Calculated properties

alpha-MnSe (space group Fm3̄m), transition: Néel by r2SCAN linear response, mean field → mean-field Néel temperature T_N from linear-response theory 197 K